First-principles data

Lu₂ScAlO₆ in P4/mmm by PBE0 -> theoretical band-gap energy 4.8 eV
NbMo2 in P-3m1, +3% shear strain between [1-100] and [0001] by GGA-PBE -> theoretical band-gap energy 0.0 eV
Ti₈C₅ in R3̄m, at 12 GPa by GGA-PBEsol -> theoretical band-gap energy 0.0 eV
SnGeO₃ in C2/m, +1.5% biaxial strain in the (001) plane by r2SCAN+rVV10 -> theoretical band-gap energy 0.9 eV